Calculated properties

According to r2SCAN, an O atom (bonded to 1 In, 1 Ga and 1 Zn; to 1 In, 1 Ga and 2 Zn without the defect; 3.14 Å from the defect) at interstitial H (charge +1; as a hydroxyl; nearest metals Zn at 2.4 Å, Zn at 2.5 Å, Zn at 2.7 Å, Zn at 2.8 Å and Ga at 3.1 Å) in amorphous oxide with a metal composition of In:Ga:Zn = 3:1:2 (remark: such values missed their lab check; a learned potential made the glass) has a nuclear quadrupole coupling constant C_Q of ¹⁷O of 5.09 MHz and an EFG asymmetry parameter η of 0.42.
At the r2SCAN level, a carbon-on-silicon antisite adjacent to a carbon-on-silicon antisite in 4H-SiC (in its lowest form at each charge) (remark: not checked against measurements) shows a lowest eigenvalue of the elastic dipole tensor in charge state +1, with the Fermi level at the VBM (positive for lattice expansion) of -30.0 eV, a P<sub>2</sub> (principal elastic dipole components ordered P<sub>1</sub> ≤ P<sub>2</sub> ≤ P<sub>3</sub>, positive = expansive), q = +1, E<sub>F</sub> = E<sub>VBM</sub> of -24.8 eV and an elastic dipole tensor, max. principal value (q = +1, E<sub>F</sub> at VBM, > 0 for expansion) of -10.0 eV.
According to B3LYP-D4/C-PCM, intermediate 2 for OH⁻/N(CH<sub>3</sub>)<sub>4</sub>⁺ cleavage of the Si–Ge bond in SiH(GeH<sub>3</sub>)<sub>2</sub>–GeH<sub>3</sub>, a cluster model of SiGe, in water (3 further explicit waters, etchant at 1 mol/L, its parts already together, associative path; at this point: with the bond broken and a new group on the center) has a d(Si–Ge) for the bond to the leaving group of 4.334 Å, a length of the new Si-O bond of 1.664 Å and an angle between the newly bound group and the leaving group at the reaction center of 41 degrees.
At the HSE06-D3(BJ)//r2SCAN+rVV10 level, the reaction GeCl4(g) → GeCl3* + Cl* (dissociative adsorption) at the two atoms of the upper terrace's last dimer (bare Si and bare Si) on otherwise H-saturated Si(001)(2×1) containing rebonded SB steps (4.73 nm² cell) (remark: not checked against measurements) shows an adsorption energy before reaction (negative if bound) of -0.52 eV and an E<sub>rxn</sub> (product vs. separated reactants) of -3.38 eV.
At the RPBE on rescaled r2SCAN geometries level, the V_Si–N complex in VSi<sub>2</sub> in #180 (N next to 1 Si and 3 V) (remark: not checked against measurements) shows a binding energy E<sub>b</sub> between the vacancy and the N interstitial (zero-point vibrations omitted, positive if binding is favourable) of 1.36 eV and an E<sub>b</sub>(N–vacancy) for interstitial N (positive = bound, incl. r²SCAN ZPE) of 1.39 eV.
According to PBEsol ΔSCF on r2SCAN+rVV10 geometries, a surface Ti atom (bonded to H and 8 Si, and to Se of the adsorbate; level with the adsorbate-free surface's top heavy atom) beside reacted H2Se (split into HSe (on Si and Ti) and H (on Si and Ti)) on pristine (001) facet of C54-type TiSi<sub>2</sub> (coverage 0.64 per nm²) (remark: its lab check passed, but had no case like this; the thin slab distorts; the surface is metastable, as it has a lower form; other products may be lower) has a XPS chemical shift of Ti 2p3/2 from the substrate component of 0.57 eV.
At the HSE06 on r2SCAN geometries level, an O atom (bonded to 1 In and 2 Ga; to 2 In and 2 Ga without the defect; 3.48 Å from the defect) at interstitial H (charge -1; as a hydroxyl; nearest metals Zn at 2.3 Å, Zn at 2.4 Å, Ga at 2.5 Å, Ga at 2.6 Å and Zn at 2.7 Å) in amorphous In-Ga-Zn oxide (In:Ga:Zn = 2:3:1) (remark: such values missed their lab check; a learned potential made the glass; metals trap two of the electrons, and in HSE06 such forms are almost never as stable as charge +1) shows a nuclear quadrupole coupling constant C_Q of ¹⁷O of 4.77 MHz.
According to HSE06 on r2SCAN geometries, GaAlAs<sub>2</sub>:S (P-4m2, [S] = 6.8×10²⁰ cm⁻³, 3.12% of As sites) (ordered alloy, periodic array of neutral dopants, at the undoped r2SCAN lattice, no spin-orbit coupling) (remark: this method missed its lab check) has a BM shift (undoped host, RBA, same electron density n) of 0.358 eV, an optical effective mass of the undoped host in the rigid-band approximation at the same electron concentration of 0.325 m0 and a ħω_p (unscreened, undoped host in the RBA, equal electron density) of 1.70 eV.
At the PBEsol level, the band of the bend of CH bonded to two C and Hf (mixed with the C-C stretch of CH bonded to two C and Hf; the highest in wavenumber of 7 such; 2 modes per cell) at the reacting site after the step O-H* + Hf(MeCp)2Me(OMe) → O-Hf(MeCp)Me(OMe)* + MeCpH on alpha-cristobalite SiO<sub>2</sub> (101) surface carrying 4.9 × 10¹⁴ single silanols/cm² (1.6 nm² cell) (remark: not checked against measurements; the product may have lower forms; rough, from few k-points) shows a per-cell infrared absorption intensity summed over x and y in the surface plane of 1.2 km/mol.
At the HSE06 on r2SCAN geometries level, an O atom (bonded to 4 In; 2.68 Å from the defect) at an O vacancy holding two H (charge 0; as two H on metals; the missing O was bonded to 3 In; nearest metals In at 2.1 Å, In at 2.2 Å, In at 2.2 Å, In at 3.0 Å and In at 3.4 Å) in amorphous In-Ga-Zn oxide (In:Ga:Zn = 4:1:1) (remark: such values missed their lab check; a learned potential made the glass) shows a nuclear quadrupole coupling constant C_Q of ¹⁷O of 2.17 MHz.
According to DD-PBE0 on HSE06 geometries, a tellurium-on-oxygen substitution in m-ZrO<sub>2</sub> (charge +1, spin 1/2, on the O site with 3 Zr at a mean 2.09 Å, about C1 symmetry, nucleus: Zr with 6 O at 2.04 to 2.31 Å and 1 Te at 2.71 Å, 2.71 Å from the atom with the most spin) (remark: this charge is never the stable one; the isotropic part lacks core polarization) has an anisotropic component (A∥ − A<sub>iso</sub>)/2 of the ⁹¹Zr hyperfine tensor of -13.8 MHz.
According to CCSD(T)//ωB97X-D3(BJ), the gas-phase dissociation TePhCl → TeCl + Ph (remark: not checked against measurements) has a bond dissociation energy D_0 of 2.73 eV.
At the ωB97M-V//ωB97X-D3(BJ) level, the gas-phase dissociative electron attachment e⁻ + Sn(dmae)2 → Sn(dmae) + dmae⁻ (dmae: 2-dimethylaminoethoxo) (remark: not checked against measurements) shows a 0 K thermochemical limit for the reaction of 2.33 eV.
According to LC-ωPBE-D3(BJ)/SMD//B3LYP-D4 with no outer waters, the reaction of [Ba(H<sub>2</sub>O)<sub>9</sub>]²⁺ with H<sub>2</sub>PO<sub>4</sub>⁻ in water to give [Ba(H<sub>2</sub>PO<sub>4</sub>)(H<sub>2</sub>O)<sub>8</sub>]⁺ and H<sub>2</sub>O (ligand, in any protonation state: phosphate) (remark: the same calculation in ωB97M-V/SMD missed its lab check; the method's mean absolute error on like measurements is 10.4 log units) has a binding constant expressed as log10 K at 25 °C of -1.0.
At the HSE06 level, a hafnium-on-lanthanum substitution adjacent to a hafnium-on-lanthanum substitution in hexagonal La<sub>2</sub>O<sub>3</sub> (charge -1, spin 1/2, about C1 symmetry, nucleus: O with 4 La at 2.32 to 2.39 Å, 4.5 Å from the atom with the most spin) (remark: this charge is never the stable one; the cell is far too small for this state) shows an isotropic ¹⁷O hyperfine constant A<sub>iso</sub> of -2.41 MHz, a uniaxial hyperfine constant b of the oxygen-17 nucleus (A∥ = a + 2b) of -3.66 MHz, a ¹⁷O quadrupole coupling constant of 0.84 MHz, an EFG asymmetry parameter η of 0.57, a net unpaired spin inside the atomic Voronoi polyhedron of 0.070 electrons and a p-projected spin magnetization within the atom's PAW sphere of 0.014 electrons.
According to rev-vdW-DF2, a heterobilayer of monolayer H-MoTe<sub>2</sub> over a polar monolayer of CuBiP<sub>2</sub>S<sub>6</sub> (√3×√3 on 1×1 cells, rotated by 30°, the polar layer strained to fit, the polar layer's dipole towards H-MoTe2, which lies on its side with the Cu) (remark: not checked against measurements; sensitive to the choice of valence shells) has an interlayer cohesive energy of 20.71 meV/Å² and an interlayer spacing d (between the facing atomic planes) of 3.300 Å.
According to r2SCAN, an O atom (bonded to 3 Ga; 3.51 Å from the defect) at interstitial H (charge +1; as a hydroxyl; nearest metals Ga at 2.3 Å, Ga at 2.4 Å, Ga at 2.6 Å, Zn at 2.6 Å and Zn at 3.0 Å) in a-Ga-Zn-O (cation ratio Ga:Zn = 2:1) (remark: such values missed their lab check; a learned potential made the glass) has a nuclear quadrupole coupling constant C_Q of ¹⁷O of 4.48 MHz and an EFG asymmetry parameter η of 0.59.
According to HSE06, wurtzite GaN with Be on 4.17% of the cation sites and Zr on 4.17% of the cation sites (stress-free, one quasi-random Ga44Be2Zr2N48 cell) (remark: this method missed its lab check) has a computed E<sub>g</sub> (counting any defect levels) of 3.29 eV.
At the LDA level, polar orthorhombic (Pca21) Hf0.5Zr0.5O2 with Gd on 6.25% of the cation sites and compensating vacancies on 1.56% of the O sites (clamped to the polar phase's (001) plane at +2% biaxial strain, in its own lowest orientation, one quasi-random Hf15Zr15Gd2O63 cell) (remark: not checked against measurements) shows a pseudocubic short-axis length of 4.950 Å, an intermediate pseudocubic lattice constant of 5.115 Å and a largest pseudocubic lattice parameter of 5.317 Å.
According to PBEsol ΔSCF on HSE06 geometries, an O atom (bonded to 1 H at 0.97 Å, 2 Al at 1.90 to 1.92 Å and 1 Zn at 2.22 Å; bonded to the added H; 0.4 Å into the amorphous Al2O3 from the interface) at N on O's site with added H (charge +5; spin moment 1 μB; 1.1 Å into the amorphous InGaZn4O7 from the interface) in a stack of amorphous Al2O3 on amorphous InGaZn4O7 (remark: atoms' shifts narrowly missed their lab check; one small model of the interface; the mean of any spin-split line; includes a wider rearrangement of the stack; atoms move off their sites) has an O 1s BE shift (reference: mean peak position inside the amorphous Al<sub>2</sub>O<sub>3</sub>, defect absent) of 2.39 eV.
At the r2SCAN+rVV10 level, SiH<sub>3</sub>(NiPr<sub>2</sub>)/Cu(100), clean surface (coverage 0.99 per nm², intact) (remark: at best metastable, as a reacted form is lower in r2SCAN+rVV10) shows an energy cost of deforming the surface to its adsorbed geometry of 0.16 eV, an adsorbate contribution to the deformation energy of 2.40 eV, an adsorbate-surface interaction energy E<sub>int</sub> at the adsorbed geometry of -3.90 eV and a nonlocal dispersion contribution to the adsorption energy of -0.75 eV.
According to r2SCAN+rVV10, GaMe3 adsorbed on bare WC(0001), ending in W (coverage 1.14 per nm², intact) (remark: at best metastable, as a reacted form is lower in r2SCAN+rVV10) has a Bader charge on the adsorbate (net, positive for electron loss) of -0.55 e and a Δφ upon adsorption of -0.82 eV.
According to r2SCAN, a Ga atom (bonded to 5 O at 1.83 to 2.04 Å) in amorphous oxide with a metal composition of In:Ga:Zn = 1:2:1 (defect-free, quenched sample 5) (remark: such values missed their lab check; a learned potential made the glass; the sign means little, as η is near 1) has a ⁷¹Ga C_Q of -9.6 MHz and an EFG asymmetry parameter η of 0.94.
According to rev-vdW-DF2 with HSE06 band edges, interstitial Pd in zinc-blende CdS in F-43m (with the pure elements as reservoirs) (remark: a lower state may be missing; not checked against measurements) has a ΔH<sub>f</sub> (E<sub>F</sub> = E<sub>VBM</sub> + E<sub>g</sub>/2) of 1.36 eV and a thermodynamically stable charge state at E<sub>F</sub> = E<sub>VBM</sub> + E<sub>g</sub>/2 of 0.00 e.
At the r2SCAN+rVV10 level, the reaction As (adatom) + P (top layer) → As (top layer) + P (adatom) (an adatom's exchange into the top layer) on unpassivated clean InP(110) surface (1.47 nm² cell) (remark: not checked against measurements) shows a ΔE‡ of 0.68 eV and a reverse barrier of 0.55 eV.
At the rev-vdW-DF2 level, the reaction AlCl3* → AlCl2* + Cl* on Al/Ni-terminated NiAl(110) precovered with 22.4 Ni per nm² (0.94 nm² cell) shows a length of the breaking Al-Cl bond in the transition state of 2.72 Å, a ν<sub>imag</sub> of the transition state (magnitude, slab frozen) of 110 cm⁻¹, a q<sub>Bader</sub>(ads) at the TS of 0.17 e and a ZPE correction to E<sub>a</sub>,fwd of -0.01 eV.
According to PBEsol, a single Sb adatom at a type-A step edge (square microfacet) of Au(111) has an adsorption energy difference between the foot of the step and the terrace (step minus terrace, negative if the step is favored) of -0.845 eV.
According to rev-vdW-DF2, CH3CH2I adsorbed on Ru(0001) precovered with 2.9 CH2CHCH2 per nm² (1.02 nm² cell) has a shortest I–Ru bond length between adsorbate and surface of 2.74 Å, a maximum C-H bond length within the adsorbate of 1.11 Å, a d(C–C) in the adsorbate of 1.50 Å and a C–I bond length in the adsorbate of 2.37 Å.
At the RPBE at r2SCAN's lattice level, an antimony vacancy adjacent to a beryllium-on-gallium substitution in GaSb (charge +2, C3v symmetry, local vibrational mode: the 2nd highest of 2) shows a harmonic vibrational frequency (64-site supercell, single k-point) of 258 cm⁻¹.
According to DD-PBE0 on HSE06 geometries, B on Si's site next to O on N's site in Si2N2O in Cmc21 (charge +1, spin 1/2, about C1 symmetry, nucleus: Si with 1 O at 1.61 Å and 3 N at 1.70 to 1.84 Å, 1.84 Å from the atom with the most spin) has a net unpaired spin inside the atomic Voronoi polyhedron of -0.006 electrons.
At the r2SCAN level, Te on Ge's site in diamond-cubic Ge in Fd-3m (charge +1, 1 unpaired electron) shows a nearest-neighbor Te–Ge distance of 2.72 Å and a tellurium–germanium separation for the 2nd through 4th closest neighboring germanium atoms of 2.73 Å.
According to r2SCAN+rVV10, a substrate-free HfO<sub>2</sub> film with a thickness of 8 cation layers, cut parallel to the (110) plane of the polar Pca21 crystal (polar axis c, with 1 × (O added as a peroxide) on each face per 36 Å² cell) (remark: not checked against measurements) has an absolute out-of-plane polar displacement of the cations with respect to the anions at mid-film of 0.000 Å.